DFT results

## cubic Zr3Sn [Fm-3m]
PBEsol results
unit cell dimension a: 6.991 Å

## cubic Cs2LiIrC6N6 [Fm-3m], rubidium substituting for cesium (Rb(Cs)), sublattice concentration 1/4
PBEsol results
substitution energy E_sub: 0.32 eV

## GeP [C2/m], sheet, 3 layers
SevenNet-l3i5+D3(BJ) (machine-learned potential) results
cleavage energy Ecl: 0.55 J m-2

## Zr5CN4 [C2/m], (100) surface, 18.7 Å film
PBEsol results
electron work function: 3.71 eV

## As2Se3, neutral arsenic-site vacancy (V(As)) (3-fold site) in a sheet, cell size N_atoms = 30
HSEsol results
calculated largest Eg near the Fermi energy: 0.926 eV
calculated E_LUMO − E_HOMO: 0.000 eV
M_tot per cell: 1 μB
largest single-site spin moment (m_max): 0.128 μB

## white tin (Sn), (110) surface, 10.5 Å thick film
PBE results
remark: doubtful
density of electronic states g(E) within roughly 0.2 eV on either side of the Fermi level: 0.550 states/eV per atom

## (100) tetragonal VTaO4 surface [I-4m2], 3.9 Å thick film
PBEsol results
net spin moment: 0.33 μB/atom

## (10-10) GaN surface, 11.2 Å thick film
PBE+D3 results
valence band maximum below the vacuum level: 5.54 eV
experiment: GaN (P63mc): ionisation energy 7.5 eV (p-type; sum of electron affinity and band gap)

## (11-20) trigonal Nb2CN surface [P3m1], 9.8 Å thick film
PBEsol results
electron work function: 3.92 eV

## (11-20) rhombohedral Zn2SSe surface [R3m], 5.9 Å thick film
HSE06@PBE results
valence band maximum below the vacuum level: 6.60 eV

## (100) tetragonal Li3Cl2I surface [I4/mmm], 3.9 Å thick film
PBEsol results
specific surface energy: 0.15 J m-2

## rhombohedral AlBAs2 [R3m]
LDA results
unit cell dimension a: 3.647 Å
unit-cell parameter c: 18.47 Å

## (001) tetragonal PdNiGe surface [P4/nmm], 6.2 Å thick film
r²SCAN results
electron work function: 4.44 eV

## Ti2Pt6Si7Ge [P1], far pair
r²SCAN results
density of electronic states g(E) within roughly 0.4 eV on either side of the Fermi level: 0.442 states/eV per atom
E_int of the pair (< 0 for attraction): -0.041 eV

## tetragonal In2GaP3 [I-4m2]
PET-OMat-S+D3(BJ) (machine-learned potential) results
volume per atom: 23.7 Å³/atom

## rutile-type CaBr2 [P42/mnm], neutral Cu interstitial, 24-atom cell, Br-rich
r²SCAN results
formation energy: 3.35 eV